Simulation summary

Task: estimate the HSE06 ΔSCF on r2SCAN+rVV10 geometries result for a C atom (in C5H3F6O2; bonded to H, O and 2 C) of reacted hexafluoroacetylacetone (enol) (turned into C5H3F6O2 (with H from the slab, on Si)) on (2×1)-reconstructed Si₀.₅Ge₀.₅(100) with each dimer atom capped by a single H (areal coverage of 0.82 per square nanometer) (remark: its lab check passed, but had no case like this; one random arrangement of the alloy; other products may be lower).
Answer: BE(C 1s) relative to E_vac of the surface prior to adsorption (single-line experimental calibration) 292.08 eV

Task: estimate the PBEsol ΔSCF on r2SCAN+rVV10 geometries result for a C atom (bonded to 2 H, C and S) of intact adsorbed BuSH on Ir(111), with a quarter layer of O in fcc hollows (2×2) (coverage 0.98 per nm²) (remark: its lab check passed, but had no case like this).
Answer: Fermi-referenced C 1s XPS binding energy calibrated to a single measured peak 284.70 eV

Task: estimate the PBEsol ΔSCF on r2SCAN+rVV10 geometries result for a C atom (bonded to 3 H and Al) of intact adsorbed AlMe3 on (0001) face of ruthenium with 25% of its hcp hollows filled by oxygen in a 2×2 superstructure (areal coverage of 0.99 per square nanometer) (remark: its lab check passed, but had no case like this; partly dissociated, with a bond stretched by over 18%; at best metastable, as a reacted form is lower).
Answer: Fermi-referenced C 1s XPS binding energy calibrated to a single measured peak 283.44 eV

Q: What does PBEsol ΔSCF on r2SCAN+rVV10 geometries give for a C atom (bonded to 3 H and C) of gaseous 1-dimethylamino-2-propanol (Hdmap) (molecule in vacuo)?
A: The C 1s photoelectron peak position on a vacuum-referenced binding-energy scale calibrated with one experimental line is 290.49 eV and the C 1s binding energy shift relative to C bonded to 4 H in gas-phase CH₄ is -0.35 eV.

Task: estimate the r2SCAN ΔSCF on r2SCAN+rVV10 geometries result for a C atom (bonded to H and 2 C, and to Rh of the surface; one of 6 alike) of intact adsorbed benzene on clean Rh(111) surface (areal coverage of 1.01 per square nanometer) (remark: its lab check passed, but had no case like this).
Answer: Fermi-referenced C 1s XPS binding energy calibrated to a single measured peak 284.30 eV

Task: estimate the HSE06 ΔSCF on r2SCAN+rVV10 geometries result for a C atom (in C6H18HfN3; bonded to 3 H and N; one of 6 alike) of the adsorbed product of the step O-H* + Hf(NMe2)4 → O-Hf(NMe2)3* + HNMe2 on β-Si₃N₄ (0001) with surface densities of 6.0 nm⁻² for OH and 6.0 nm⁻² for NH (areal coverage of 0.67 per square nanometer) (remark: its lab check passed, but had no case like this; the surface is metastable, as it has a lower form; the product may have lower forms).
Answer: BE(C 1s) relative to E_vac of the surface prior to adsorption (single-line experimental calibration) 291.07 eV

Task: estimate the PBEsol ΔSCF on r2SCAN+rVV10 geometries result for a C atom (bonded to 3 H and N; one of 10 alike) of gaseous pentakis(dimethylamido)niobium (Nb(NMe2)5) (molecule in vacuo) (remark: its lab check passed, but lacked some of these elements).
Answer: C 1s photoelectron peak position on a vacuum-referenced binding-energy scale calibrated with one experimental line 290.54 eV and C 1s binding energy shift relative to C bonded to 4 H in gas-phase CH₄ -0.30 eV

Q: What does PBEsol ΔSCF on r2SCAN+rVV10 geometries give for a C atom (in C2H5; bonded to 3 H and C) of reacted C2H4 (turned into C2H5 (with H from the slab, on Si)) on Si(111):H with a single H on every topmost Si atom (areal coverage of 0.87 per square nanometer) (remark: other products may be lower)?
A: The BE(C 1s) relative to E_vac of the surface prior to adsorption (single-line experimental calibration) is 289.38 eV.

Q: What does PBEsol ΔSCF on r2SCAN+rVV10 geometries give for a C atom (in C3H7O2Si; bonded to H and 2 O) of the adsorbed product of the step O-SiMe2(NMe2)* + HCOOH → O-SiMe2(O2CH)* + HNMe2 (earlier: SiMe2(NMe2)2 binds at O-H and loses NMe2 as HNMe2) on (101) face of alpha-cristobalite SiO₂ carrying 4.9 hydroxyls per square nanometre as single silanols (areal coverage of 0.61 per square nanometer) (remark: its lab check passed, but had no case like this; the product may have lower forms; less sure, as electrons probably drifted into a level that the hole pulls down)?
A: The BE(C 1s) relative to E_vac of the surface prior to adsorption (single-line experimental calibration) is 295.31 eV.

Task: estimate the PBEsol ΔSCF on r2SCAN+rVV10 geometries result for a C atom (in C3H7Cl2Si; bonded to 2 H, C and Si) of reacted Si(nPr)Cl3 (split into C3H7Cl2Si (on Hf and O) and Cl (on Hf)) on hydroxylated monoclinic HfO2(-111), with 2.3 terminal OH and 2.3 bridging OH per nm² (coverage 0.76 per nm²) (remark: its lab check passed, but had no case like this; other products may be lower).
Answer: BE(C 1s) relative to E_vac of the surface prior to adsorption (single-line experimental calibration) 289.37 eV

Task: estimate the r2SCAN ΔSCF on r2SCAN+rVV10 geometries result for a C atom (in C10H31N5Ta; bonded to 3 H and N; one of 10 alike) of reacted Ta(NMe2)5 (turned into C10H31N5Ta (with H from the slab, on Ga and O)) on InGaZnO₄ (amorphous, 6.9 surface OH per nm²) (areal coverage of 0.86 per square nanometer) (remark: its lab check passed, but had no case like this; one small patch, and a learned potential made the glass; the surface is metastable, as it has a lower form; other products may be lower).
Answer: BE(C 1s) relative to E_vac of the surface prior to adsorption (single-line experimental calibration) 290.63 eV

Q: What does PBEsol ΔSCF on r2SCAN+rVV10 geometries give for a C atom (bonded to 2 H, C and S) of intact adsorbed BuSH on adsorbate-free CoSi₂(111) cut to expose an intact Si-Co-Si sandwich layer (areal coverage of 0.91 per square nanometer) (remark: its lab check passed, but had no case like this)?
A: The Fermi-referenced C 1s XPS binding energy calibrated to a single measured peak is 284.77 eV.

Task: estimate the r2SCAN ΔSCF on r2SCAN+rVV10 geometries result for a C atom (bonded to H and 2 C, and to 3 W of the surface) of intact adsorbed Ru(EtCp)2 on clean W(110) surface (areal coverage of 0.88 per square nanometer) (remark: its lab check passed, but had no case like this; partly dissociated, with a bond stretched by over 18%).
Answer: Fermi-referenced C 1s XPS binding energy calibrated to a single measured peak 284.67 eV

Task: estimate the RPBE ΔSCF on r2SCAN+rVV10 geometries result for a C atom (in C2H5; bonded to 3 H and C, and to Mo of the surface) of reacted AlEt3 (split into C4H10Al (on Mo) and C2H5 (on Mo)) on bare Mo(110) (coverage 0.89 per nm²) (remark: its lab check passed, but had no case like this; other products may be lower).
Answer: Fermi-referenced C 1s XPS binding energy calibrated to a single measured peak 285.25 eV

Q: What does RPBE ΔSCF on r2SCAN+rVV10 geometries give for a C atom (bonded to 3 F and C; C-F 1.32 to 1.35 Å, C-C 1.54 Å) of gaseous hexafluoroacetylacetone (enol) (Hhfac) (molecule in vacuo)?
A: The C 1s photoelectron peak position on a vacuum-referenced binding-energy scale calibrated with one experimental line is 298.33 eV and the C 1s binding energy shift relative to C bonded to 4 H in gas-phase CH₄ is 7.49 eV.

Q: What does RPBE ΔSCF on r2SCAN+rVV10 geometries give for a C atom (bonded to 3 H and C; C-C 1.54 Å; the lower in binding energy of 2 such; one of 3 alike) of gaseous 2,2,6,6-tetramethyl-3,5-heptanedione (enol) (Hthd) (molecule in vacuo)?
A: The C 1s photoelectron peak position on a vacuum-referenced binding-energy scale calibrated with one experimental line is 290.32 eV and the C 1s binding energy shift relative to C bonded to 4 H in gas-phase CH₄ is -0.52 eV.